compound; symmetry; case; theory; remark; result
Ag3 Al4 O12 Tl1; Im-3; -; r²SCAN; -; "shear modulus μ 120 GPa; Young's modulus of elasticity 303 GPa"
Ga12 Mn5; Amm2; (1 0 0) surface; r²SCAN; perhaps lowered by a distortion; surface energy γ 1.10 J/m²